## Ba3Sc4O9 (space group R-3, #148), -3% (0001) biaxial strain, out-of-plane dimension fixed
HSE06+BSE results
binding energy of the lowest direct exciton: 0.521 eV
refractive index at 589 nm with excitons: 2.184